Crystal & Case & Functional & Remark & (+2/+1) charge transition level above the VBM of 4H-SiC [eV] & (+1/-1) charge transition level above the VBM of 4H-SiC [eV] \\
\hline
Si vacancy near the SiO2/4H-SiC interface, with SiO2 on both polar faces & 1.3 Å into the 4H-SiC from interface 2, the C face, (000-1), of 4H-SiC against SiO2, at a site bonded to 4 C & HISS & one site in one model; the defect moves or rebonds away from this site; the same calculation in HSE06 missed its lab check & 1.34 & 2.94 \\